DFT results

- ordered Si₀.₅Ge₂.₅N₄ in #6: PET-OMat-S+D3(BJ) (machine-learned potential) ΔH_mix relative to Si₃N₄ (P63/m) and Ge₃N₄ (P63/m) 10.41 meV/atom
- ordered Si₁.₅Ge₁.₅N₄ in #6: PBE+D3(BJ) (remark: doubtful: it includes the strain energy of another functional's geometry) ΔH_mix relative to Si₃N₄ (P63/m) and Ge₃N₄ (P63/m) 15.40 meV/atom